According to ωB97M(2)//PBE0-D3(BJ), the gas-phase reaction AlH2Ph → AlH2 + Ph (remark: not checked against measurements) has a bond dissociation enthalpy at 298 K of 398.2 kJ/mol.